Calculated properties

Crystal, Space group, Case, Functional, Remark, Result
diamond (C), -, "Be_C-Sn_C, charge -1, spin 1/2, about C3v symmetry, nucleus: Sn with 6 C at 1.93 to 2.46 Å and 1 Be at 1.96 Å, part of the defect, 1.96 Å from the atom with the most spin", r2SCAN on HSE06 geometries, the isotropic part lacks core polarization, isotropic ¹¹⁹Sn hyperfine coupling a -6682 MHz; axial ¹¹⁹Sn hyperfine coupling b (A∥ = a + 2b) -352 MHz
In-Ga-O in the amorphous phase (In:Ga at. ratio 1:2), -, "O atom (bonded to 3 Ga at 1.92 to 2.09 Å), defect-free, quenched sample 5", HSE06 on r2SCAN geometries, such values missed their lab check; a learned potential made the glass, quadrupole coupling C_Q of ¹⁷O -3.51 MHz
"In-Ga-Zn oxide (amorphous, 2:1:1 metal atomic ratio)", -, "In atom (bonded to 5 O; 2.79 Å from the defect) at an O vacancy with one H 2.3 Å away (charge -1; as H on metal; the missing O was bonded to 1 In and 2 Ga; the metals nearest to the vacant site are Ga at 1.7 Å, In at 1.7 Å, Ga at 2.2 Å, Zn at 3.2 Å and In at 3.2 Å)", r2SCAN, "such values missed their lab check, which had only other elements; a learned potential made the glass; it may ionize in a larger cell; metals trap two of the electrons, and in HSE06 such forms are almost never as stable as charge +1", quadrupole coupling C_Q of ¹¹⁵In 248 MHz; field-gradient asymmetry η 0.82
"Li/Si co-substituted AlN in the layered hexagonal phase, kept flat, with cation-site fractions of 8.33% and 16.7%, respectively", -, "stress-free, one quasi-random Al36Si8Li4N48 cell", r2SCAN, the same calculation in HSE06 missed its lab check, calculated band gap (counting any defect levels) 3.0 eV
"ZrO₂(001) (monoclinic phase, bare surface)", -, "etch step CH3Cl(g) → CH3 (on 1 O) + Cl (on 2 Zr) (CH3Cl breaking its C-Cl bond), 1.07 nm² cell", transition-state theory on ωB97M-V//r2SCAN+rVV10, "not checked against measurements; the surface is metastable, as it has a lower form", "log10 of the rate of crossing the barrier in s⁻¹ (from the gas at 1 Torr, per free site, 250 °C) -8.9; log10 of the rate of crossing the barrier in s⁻¹ (from the gas at 1 Torr, per free site, 600 °C) -4.3; log10 of the rate constant of crossing the barrier in s⁻¹ (from the adsorbed state, 25 °C) -20.1; log10 of the rate constant of crossing the barrier in s⁻¹ (from the adsorbed state, 250 °C) -6.0; log10 of the rate constant of crossing the barrier in s⁻¹ (from the adsorbed state, 600 °C) 1.5"
"Si(100)-(2×1), with one H on each dimer atom", -, "band of the C-H stretch of CH2 bonded to C and N (the 3rd highest in wavenumber of 4 such; one mode per cell) at the reacting site after the step Si-H* + Hf(NEt2)4 → Si-Hf(NEt2)3* + HNEt2, 1.2 nm² cell", rev-vdW-DF2, the product may have lower forms, harmonic wavenumber 2792 cm-1
amorphous HfO2 with 6.7 OH per nm², -, "reaction O-AlMeCl* + H2O → O-AlCl(OH)* + CH4 (co-reactant's ligand exchange; following O-H* + AlMe2Cl → O-AlMeCl* + CH4; the grafted Al is bonded to one O and one OH of the surface), 1.19 nm² cell", RPBE//r2SCAN+rVV10, not checked against measurements; one patch of a glass that a learned potential made, "adsorption energy before reaction (negative if bound) -0.15 eV; reaction energy (from the separated reactants to the separated products) -1.25 eV; reaction energy (from the separated reactants to the adsorbed products, before desorption) -1.13 eV; desorption energy of the gaseous product -0.13 eV"
Ga-Zn-O in the amorphous phase (Ga:Zn at. ratio 1:1), -, "Zn atom (bonded to 5 O; 3.46 Å from the defect) at an O vacancy holding one H (charge -1; as H on metal; the missing O was bonded to 2 Ga and 1 Zn; nearest metals Zn at 1.7 Å, Ga at 1.7 Å, Ga at 2.1 Å, Zn at 3.4 Å and Ga at 3.5 Å)", r2SCAN, such values missed their lab check; a learned potential made the glass; metals trap two of the electrons, quadrupole coupling C_Q of ⁶⁷Zn 18.8 MHz; field-gradient asymmetry η 0.65
amorphous Al₂O₃ bearing 7.2 fluorine atoms per square nanometer, -, "Mg atom (bonded to 6 C, and to 2 F of the surface) of intact adsorbed MgCp2, coverage 0.90 per nm²", HSE06 ΔSCF on r2SCAN+rVV10 geometries, "not checked against measurements; one small patch, and a learned potential made the glass; the surface is metastable, as it has a lower form; partly dissociated, with a bond stretched by over 18%; a bond of the surface opens", core-level Mg 2p3/2 binding-energy shift (relative to Mg bonded to 10 C in gaseous MgCp2) 1.01 eV
"surface reaction Al(CH₃)₃* → Al(CH₃)₂* + CH₃* on η2 CuAl(001) (Al/Cu termination, b < c < a setting)", -, -, rev-vdW-DF2, this method missed its lab check, activation barrier from the adsorbed reactant 0.05 eV; energy of the transition state relative to the gas-phase reactant -1.20 eV
H₂O on (CH₃)₃CN-precovered Mo(110) (2.9 (CH₃)₃CN/nm²), -, 1.75 nm² cell, rev-vdW-DF2, -, net Bader charge on the adsorbate -0.04 e; work function change on adsorption -0.09 eV; highest harmonic wavenumber of the adsorbate 3517 cm-1
"pyridine adsorbed on Ge(111), with one H on each top Ge atom", -, "coverage 0.80 per nm², intact", HSE06-D3//r2SCAN+rVV10, not checked against measurements, adsorption energy (negative if bound) -0.41 eV
low-density a-InGaZnO₄ (ρ = 4.75 g/cm³), -, "O atom (neighbours Ga at 1.81 Å (which has 4 O), Zn at 1.84 Å (3 O), Zn at 1.91 Å (4 O)), defect-free, quenched sample 7, 1 eV broadening, energy scale calibrated to ZnO's measured peak", r2SCAN with half a core hole, such values missed their lab check; a learned potential made the glass, onset of the O K-edge absorption (where the cross-section reaches 0.25 Mb) 532.73 eV; centroid of the O K-edge absorption (over 528 to 548 eV) 539.11 eV; peak energy of the O K-edge absorption (1st of 2 peaks) 537.1 eV; peak energy of the O K-edge absorption (2nd of 2 peaks) 542.7 eV
"In-Ga-Zn oxide (amorphous, 4:2:3 metal atomic ratio)", -, "In atom (neighbours O at 2.17, 2.17, 2.17, 2.21, 2.22 and 2.35 Å; nearest metal Zn at 2.94 Å; 4.78 Å from the defect) at an O vacancy holding one H (charge 0; as H on metal; the missing O was bonded to 1 In, 1 Ga and 2 Zn; nearest metals Zn at 1.8 Å, Ga at 1.9 Å, Zn at 2.1 Å, In at 2.6 Å and Zn at 3.3 Å)", LAK on r2SCAN geometries, a learned potential made the glass; it may ionize in a larger cell; this form is never the stable one in HSE06, net s spin on the atom (in its PAW sphere) 0.007 electrons; net p spin on the atom (in its PAW sphere) 0.002 electrons; net d spin on the atom (in its PAW sphere) 0.000 electrons
wurtzite GaN, P63mc, "Mg on Ga's site next to Mg on Ga's site, charge -1, spin 1/2, about Cs symmetry, nucleus: Mg with 4 N at 2.00 to 2.14 Å, part of the defect, 2.14 Å from the atom with the most spin", PBEsol on HSE06 geometries, -, quadrupole coupling eQVzz/h of ²⁵Mg 9.65 MHz; net spin on the atom (in its Voronoi cell) 0.011 electrons
CoSi, P2₁3, "iodine hopping between interstitial positions, at rest I takes a site of Si and pushes that atom out, at the highest saddle for diffusion in three dimensions, I next to 4 Co and 2 Si, host Co/Si displaced off the lattice sites", r2SCAN, -, vibrational energy ħω of I in the fixed host (lowest of three modes) 25 meV; vibrational energy ħω of I in the fixed host (middle of three modes) 30 meV; vibrational energy ħω of I in the fixed host (highest of three modes) 33 meV